{"formula": "W2Mo3AlN6", "sg": "P3m1, no. 156", "case": "V_{W}^0 (site 2 of 2), 48-atom host supercell", "xc": "PBEsol", "near-Fermi-level density of states (DOS, window half-width ≈ 0.4 eV) [states/eV per atom]": 0.520}